Computed values

Calculations on the Sn–vacancy complex (Sn_Ga–V_Ga) in α-gallium(III) nitride (charge 0, spin 1, about Cs symmetry, nucleus: Ga with 4 N at 1.88 to 1.97 Å, 3.86 Å from the atom with the most spin) with PBEsol on HSE06 geometries (remark: the isotropic part lacks core polarization) yield an A_iso(⁶⁹Ga) of -14.8 MHz and an anisotropic part (A∥ − a_iso)/2 of the ⁶⁹Ga hyperfine interaction of -0.03 MHz. Calculations on *C2H5 → *C2H4 + *H on the Al/Ru-terminated RuAl(110) facet with rev-vdW-DF2 (remark: this method missed its lab check) yield an energy barrier for the surface reaction from the adsorbed initial state of 0.10 eV. With ωB97M-V//ωB97X-D3(BJ), we obtain for the gas-phase protolysis GeCl2F2 + HF → GeClF3 + HCl (remark: this method missed its lab check on activation energies) an activation enthalpy at 298 K relative to the separated reactants on the singlet surface of 91.5 kJ/mol. Calculations on a surface Ti atom (bonded to 2 H and 9 Ti; 0.1 Å above the adsorbate-free surface's top heavy atom) beside the adsorbed product of the step H2 → H* + H* (H2 dissociates at a bond to H) on clean (0001) surface of titanium (coverage 0.84 per nm²) with RPBE ΔSCF on r²SCAN+rVV10 geometries (remark: its lab check passed, but had no case like this; the product may have lower forms) yield a Ti 2p3/2 binding energy (referenced to the Fermi level, calibrated to one measured line) of 453.85 eV and a Ti 2p3/2 binding energy shift relative to the substrate peak of 0.11 eV. Calculations on Al–CH3 bond scission in adsorbed Al(Me-amd)(CH3) on Cu(111), giving Al(Me-amd)* + CH3* (Me-amd: N,N'-dimethylacetamidinate) with RPBE//rev-vdW-DF2 yield an energy barrier for the surface reaction from the adsorbed initial state of 0.72 eV. With r²SCAN+rVV10, we obtain for clean beta-phase Ga2O3(010) substrate after MoCl5 adsorption (coverage 0.73 per nm², intact) (remark: partly dissociated, with a bond stretched by over 18%; the gap nearly closes, so it's sensitive to the cell and method; the surface is metastable, as it has a lower form; at best metastable, as a reacted form is lower in r2SCAN+rVV10; a bond of the surface opens) a sum of the net atomic Bader charges over the adsorbate of -0.22 e, a vacuum energy level shift on adsorption of -0.05 eV and an absolute net spin population of the adsorbate from Hirshfeld analysis of 1.03 Bohr magnetons. With B2GP-PLYP-D3(BJ)//ωB97X-D3(BJ), we obtain for the gas-phase dissociative ionization e⁻ + PtCl2(tmeda) → PtCl(tmeda)⁺ + Cl + 2 e⁻ (tmeda: tetramethylethylenediamine) (remark: not checked against measurements) a minimum energy thermochemically required for the reaction at 0 K of 9.89 eV. With r²SCAN+rVV10, we obtain for an Mg cluster (n = 6) deposited on α-cristobalite SiO2(101) with 4.9 Q³ (single) silanols per nm² (lowest flat-lying form) (remark: the flat form isn't level) a r_min(Mg-Mg) within the cluster of 2.91 Å, a nearest-neighbor distance to a surface O atom of 2.14 Å, a sum of the Hirshfeld spin moments of the cluster atoms of 0.0 Bohr magnetons and a cluster adhesion energy referenced to the unrelaxed gas-phase cluster in its supported shape (positive means bound) of 1.47 eV. Calculations on a ferroelectric Pca2_1 Hf0.5Zr0.5O2(001) film sandwiched between W(110) electrodes under short-circuit conditions (8 cation planes thick, ordered alloy, bcc W strained to fit the film, abrupt single-domain model, polarization counted from cubic fluorite, with Sr in place of all the outermost cations and 1 O removed for each outermost cation at its top interface, polarized away from the top interface) with PBEsol on r²SCAN+rVV10 geometries (remark: not checked against measurements) yield a top-interface CBO shift from the stoichiometric-interface value of -0.46 eV. Calculations on the F–Ti complex (F_O–Ti_Hf) in hafnium zirconate [Pc, no. 7] (polar orthorhombic phase, Hf and Zr in alternate (001) planes, charge +2, spin 1/2, on the O site with 1 Hf and 2 Zr at a mean 2.11 Å, about C1 symmetry, nucleus: O with 2 Hf at 2.02 to 2.20 Å and 1 Zr at 2.15 Å, 4.99 Å from the atom with the most spin) with r²SCAN on HSE06 geometries (remark: in a test radical the isotropic part was over 25% off the all-electron value) yield a ¹⁷O hyperfine coupling (A_xx + A_yy + A_zz)/3 of -4.36 MHz and an anisotropic ¹⁷O hyperfine coupling constant b (A∥ = a + 2b) of -3.83 MHz. With optB88-vdW//rev-vdW-DF2, we obtain for the elementary step SiHCl3* → SiHCl2* + Cl* on the Cl-precovered (7.9 per nm²) Si-terminated TaSi2(10-12) surface (1.53 nm² cell) (remark: the same calculation in rev-vdW-DF2 missed its lab check on clean surfaces' barriers; the layer has a lower arrangement that the search missed; the surface itself rearranges; counts from the reactant's rearranged layer; the top may be too high, as its layer is in a higher form than the reactant's; may include a further rebuilding of the surface; it binds differently on the clean surface) a transition-state destabilization relative to the clean surface, both energies referenced to the gas (positive = less stable) of 1.40 eV. Calculations on the Y–H complex (Y_Hf–H_i) in hafnon (hafnium orthosilicate) (in its lowest form at each charge) with HSEsol (remark: the supercell may bias an open shell's anisotropy; not checked against measurements) yield a lowest principal value of the force dipole tensor at defect charge q = +1, Fermi level at the top of the valence band (positive when it dilates the crystal) of 11.4 eV, an intermediate principal value of the elastic dipole tensor (positive = expansive) for charge state +1, Fermi level at the VBM of 16.2 eV and a maximum eigenvalue of the elastic dipole tensor P_ij for q = +1 and E_F = E_VBM (positive = expansive) of 17.7 eV. With r²SCAN with half a core hole, we obtain for an O atom (neighbours Zn at 1.94 Å (which has 4 O), Zn at 1.99 Å (4 O), Zn at 2.00 Å (4 O), Zn at 2.00 Å (4 O)) in amorphous GaZnO_x (Ga/Zn = 1/2) (defect-free, quenched sample 2, 1 eV broadening, energy scale calibrated to ZnO's measured peak) (remark: not checked against measurements; a learned potential made the glass) an oxygen K-edge photoabsorption cross section at peak 1 of 2 of 1.60 Mb and an O K-edge XAS peak cross-section (peak 2 of 2) of 0.52 Mb. Calculations on the Ga–vacancy complex (Ga_Si–V_Si) in zincblende SiGe (an ordered alloy, charge 0, spin 1/2, about C1 symmetry, nucleus: Si with 4 Ge at 2.39 to 2.42 Å, 6.0 Å from the atom with the most spin) with r²SCAN on HSE06 geometries yield an atomic spin population (Voronoi partitioning) of 0.026 electrons. With RPBE//r²SCAN+rVV10, we obtain for the reaction PH2C(CH3)3(g) → PHC(CH3)3* + H* (dissociative adsorption) at the two atoms of one dimer (bare As and bare As) on β phase of the c(4×4) reconstruction of clean AlAs(001) (the dimer is the middle one of its block, 1.28 nm² cell) (remark: r2SCAN+rVV10 missed its lab check on barriers; other bonds change too) an activation barrier for the reverse reaction of 0.43 eV. With harmonic transition-state theory on optB88-vdW//rev-vdW-DF2, we obtain for the surface reaction Si3H8* + I* → SiH3SiH2SiH2* + HI* on an Mo/Si-terminated tetragonal MoSi2(110) slab (remark: the same calculation in rev-vdW-DF2 missed its lab check on barriers; a bond is so stretched that an adsorbate may be little more than its pieces) a 300 °C reverse rate constant per site at unit coverages, log10(k/s⁻¹) of 12.8. Calculations on an O atom (in C2H3O2; bonded to C; accepting an H bond from O) of reacted acetic acid (split into C2H3O2 (on Hf) and H (on O)) on bare amorphous HfO2 (coverage 0.84 per nm²) with HSE06 ΔSCF on r²SCAN+rVV10 geometries (remark: not checked against measurements; one small patch, and a learned potential made the glass; other products may be lower) yield an O 1s binding energy shift relative to O bonded to C in gas-phase AcOH of -1.26 eV. With r²SCAN on r²SCAN+rVV10 geometries, we obtain for a C atom (bonded to 3 H and C) of intact adsorbed EtSH on a-Ta2O5 functionalized with OH at 4.7 groups/nm² (coverage 0.79 per nm²) (remark: one small patch, and a learned potential made the glass; the surface is metastable, as it has a lower form) a Bader effective charge of carbon in the ground state of -0.01 e, a q_Bader(C) with the core hole (hole charge included) of -1.13 e and a gain in QTAIM electron population of the adsorbate due to the core hole (exaggerates the charge transfer) of 0.10. With r²SCAN+rVV10, we obtain for the reaction In-O + HCl → In-Cl + H-O of one molecule with one In-O bond in InGaZnO4 glass (at one 2.09 Å bond picked as typical, with the attacked In bonded to 5 O, and the leaving O to 1 Ga, 1 Zn and 1 In at angles of 102° and 137° to the bond, in the product) (remark: a learned potential made the glass; other bonds change too; the molecule falls apart with no barrier; the attacked bond doesn't fully break) a Bader charge on the attacked In atom of 1.89 e, a Bader effective charge of the departing O atom of -1.32 e, a QTAIM charge of the molecule's Cl atom of -0.66 e and a Bader charge q(H) of the transferred atom of 0.64 e. Calculations on the reaction La-O + NH3 → La-NH2 + H-O of one molecule with one La-O bond in La2Si2O7 glass (at one 2.68 Å bond picked as typical, with the attacked La bonded to 7 O, and the leaving O to 1 Si and 3 La at angles of 88°, 102° and 105° to the bond) with rev-vdW-DF2 on r²SCAN+rVV10 geometries (remark: not checked against measurements; a learned potential made the glass; other bonds change too; the search is unsure in glasses with a metal; includes a lasting rearrangement of the glass) yield an insertion energy of the intact molecule from the gas phase to a site beside the bond in the empty glass of 1.02 eV. Calculations on an O atom (bonded to 2 Si at 1.60 to 1.61 Å with an angle of 134°; 6.0 Å into the amorphous SiO2 from the interface) in a stack of non-crystalline SiO2 on the (001) plane of beta-phase Ga2O3 with r²SCAN ΔSCF on HSE06 geometries (remark: atoms' shifts narrowly missed their lab check; one small model of the interface; includes this model's interface dipole) yield a ΔBE of O 1s (reference: mean line inside β-Ga2O3) of 0.75 eV. With RPBE//rev-vdW-DF2, we obtain for the reaction Si(CH3)(N(CH3)2)* → N(CH3)2* + SiCH3* on W(110) an energy barrier for the surface reaction from the adsorbed initial state of 0.77 eV. With transition-state theory on RPBE with r²SCAN+rVV10's prefactor, we obtain for a single Cu adatom on the Nb(100) surface (remark: the same calculation in r2SCAN+rVV10 missed its lab check on barriers; the prefactor is assumed, and may be tenfold off) a rate per path of the adatom exchange mechanism with a surface-layer atom at 25 °C of 8.3e-06 s⁻¹, a rate per path of the adatom exchange mechanism with a surface-layer atom at 100 °C of 0.028 s⁻¹, a rate per path of the adatom exchange mechanism with a surface-layer atom at 250 °C of 290 s⁻¹ and a rate per path of the adatom exchange mechanism with a surface-layer atom at 400 °C of 49000 s⁻¹. With HSE06, we obtain for a Fe-for-B substitution in zincblende boron nitride (net spin 5 μB at charge 0 and 4 μB at charge -1) a ΔQ in the one-dimensional configuration coordinate diagram (0/-1) of 0.35 amu^½ Å and a max. atomic displacement, 0/-1 of 0.03 Å. With PBEsol on r²SCAN+rVV10 geometries, we obtain for a cubic ZnO (110) slab model (rock salt, Fm-3m, 10 cation layers, no substrate) (2×2 cell, with 3 H2O taken up on each face per 51 Å² cell) (remark: not checked against measurements) an excess energy over bulk wurtzite (space group P63mc) and isolated H2O at 0 K of 220.6 meV per cation and an energy difference between the parent bulk and wurtzite (P63mc), parent minus wurtzite of 226.5 meV per cation. With TASK, we obtain for near-interface N_C in SiO2/4H-SiC (polar faces) (3.9 Å into the 4H-SiC from interface 1, the Si face, (0001), of 4H-SiC against SiO2) (remark: one site in one model; the same calculation in HSE06 missed its lab check) a Fermi level above the 4H-SiC VBM at which charge states +1 and -1 have equal formation energy of 2.88 eV. With LAK on r²SCAN geometries, we obtain for a Ga atom (bonded to 4 O at 1.81 to 1.92 Å) (the higher in coupling of 2 such) in amorphous In-Ga-Zn oxide (In:Ga:Zn = 2:3:1) (defect-free, quenched sample 8) (remark: such values missed their lab check; a learned potential made the glass) a C_Q(⁷¹Ga) of 33.6 MHz. With r²SCAN on HSE06 geometries, we obtain for the F–vacancy complex (F_O–V_O) in θ-aluminium oxide [C2/m, no. 12] (charge 0, spin 1/2, on the O site with 3 Al at a mean 1.83 Å and the O site with 3 Al at a mean 1.79 Å, about C1 symmetry, nucleus: Al with 5 O at 1.88 to 2.04 Å, 2.84 Å from the atom with the most spin) (remark: the isotropic part lacks core polarization) an isotropic hyperfine parameter a for ²⁷Al of 577 MHz and a b(²⁷Al) = (A_∥ − A_iso)/2 of 21.5 MHz. With r²SCAN on r²SCAN+rVV10 geometries, we obtain for one NO molecule in TiSi2O6 glass (at one cell's lowest site, centred 2.92 Å from the nearest atom of the undisturbed glass, closest contact N to O 2.69 Å) (remark: not checked against measurements; a learned potential made the glass; the search can miss sites where the gas takes an electron or reacts) an incorporation energy relative to the isolated gas species (negative if bound) of -0.15 eV. With PBEsol ΔSCF on r²SCAN+rVV10 geometries, we obtain for an N atom (bonded to 2 C and Hf; one of 2 alike) of intact adsorbed HfCp(NMe2)3 on bare Al(111) (coverage 0.91 per nm²) (remark: not checked against measurements; the hole is probably overscreened in this small cell; a charge-transfer final state, so the main line may lie higher) a core-level N 1s binding-energy shift (relative to N bonded to 2 C and Hf in gaseous HfCp(NMe2)3, a mean over 3 such atoms, after adding the adsorbate-free surface's work function) of 0.46 eV. With HSE06, we obtain for interstitial O near the interface of Al2O3 on Al0.25Ga0.75N(0001) (0.9 Å into the amorphous Al2O3 from interface 1, the Ga face, (0001), of Al0.25Ga0.75N against Al2O3, bonded to 3 Al at charge +1, bonded to 3 Al at charge -2) (remark: one site in one model; the glass itself may hold the carrier; the defect moves or rebonds away from this site; its depth differs with its charge; this method missed its lab check) a vertical CTL from q = +1 to q = 0 with respect to the Al0.25Ga0.75N VBM of 1.56 eV, an E_rel (q: +1 → 0, after the vertical transition) of 1.15 eV and a ΔQ = (Σ m_i ΔR_i²)^½ between charge states +1 and 0 of 2.5 amu^½ Å. With r2SCAN, we obtain for an O atom (bonded to 2 In and 2 Zn; 3.15 Å from the defect) at an O vacancy (charge 0; the missing O was bonded to 1 In and 3 Zn; nearest metals Zn at 1.7 Å, Zn at 1.7 Å, Zn at 1.7 Å, In at 2.5 Å and In at 3.4 Å) in amorphous InZnO_x (In/Zn = 1/5) (remark: not checked against measurements; a learned potential made the glass; with the core hole its sign may differ) an O 1s binding energy shift without final-state effects, relative to the O average in the defect-free film of 0.13 eV and an O 1s binding energy shift in the initial-state approximation, relative to the same atom without the defect of 0.09 eV.